Computed values

formula & system & functional & length of the new B-Ge bond in the product [Å] \\
\hline
Si(001)-(2×1) with SB steps having rebonded edges and H passivation away from the reaction site & reaction B2H6(g) → BH3* + BH3(g) (dissociative adsorption) at two neighbouring rebonded atoms at a step's foot (bare Ge and bare Ge), A = 4.73 nm² per surface cell & r2SCAN+rVV10 & 2.13 \\